DFT results

Al2NP in P4/mmm | hybrid DFT (HSE06) (remark: doubtful: it includes the strain energy of another functional's geometry) | energy of mixing from AlN and AlP in the Fm-3m structure: 659.5 meV/atom
Al4N3P in Pm-3m | LAK (remark: doubtful: the cell and its end members may not have kept one structure) | energy of mixing from AlN and AlP in the Fm-3m structure: 587.7 meV/atom
Al4NP3 in Pm-3m | PET-OMAD-S (machine-learned potential) (remark: doubtful: the cell and its end members may not have kept one structure) | energy of mixing from AlN and AlP in the Fm-3m structure: 396.5 meV/atom